Calculations on Sr2InIO6 (C2/m) with r2SCAN shifted to the HSE06 gap yield a calculated absorption onset energy minus bandgap of 0.82 eV, a direct absorption onset at α = 10 μm⁻¹ of 2.84 eV, a direct-transition absorption coefficient α(589 nm) of 0.00 per μm and a η_max of an ideal 0.5 μm thick solar cell (direct transitions only) of 5.2 %.
With r2SCAN meta-GGA, we obtain for Rh₂Pt (Immm, No. 71) a reflectivity (450 nm) of 76 %, a reflectivity (550 nm) of 81 %, a reflectivity (633 nm) of 82 % and a reflectivity (650 nm) of 82 %.
Calculations on MoCo2B4 (Immm) with r2SCAN meta-GGA yield a mean Bader atomic volume of molybdenum of 10.8 Å3, a mean Bader atomic volume of cobalt of 9.1 Å3 and a mean Bader atomic volume of boron of 6.9 Å3.
With HSE06 hybrid DFT, we obtain for RbK₂Mn₂F₇ (I4/mmm, No. 139) a calculated band gap of 5.14 eV.
With HSE06 hybrid DFT, we obtain for Rb2LiYAt6 (Fm-3m) a calculated min. direct gap of 3.38 eV, a calculated band gap with SOC of 2.69 eV and a calculated smallest same-k valence-to-conduction gap with SOC of 2.69 eV.
Calculations on BaAs₂F₈ (C2/m, No. 12) with r2SCAN+rVV10 yield an energy above hull (E_hull) of 36 meV/atom, an energy of cohesion of 4.20 eV/atom and a volumetric mass density of 4.55 g/cc.
Experiment gives Cs2SeO4 (Pnma) a refractive index of 1.59 (at 589 nm). Calculations on β-K2SO4-type Cs₂SeO₄ with r2SCAN shifted to the HSE06 gap yield a long-wavelength index of refraction of 1.64, a high-frequency dielectric constant of 2.68, a refractive index at a wavelength of 589 nm of 1.65, a birefringence Δn at long wavelengths of 0.007, a Δn(589 nm) of 0.008 and an Abbe's number of 58.
With r2SCAN meta-GGA, we obtain for CrNi₃Ir (P2₁/m, No. 11) an unscreened plasma frequency of 2.21 eV, a vF,rms of 1.41 ×10⁵ m/s, a ρ0λ product of 16.0 ×10⁻¹⁶ Ω m², a lowest free-carrier plasma energy of 1.71 eV, a max. plasma freq. of 2.78 eV and a ρλ product along the best axis of 10.4 ×10⁻¹⁶ Ω m².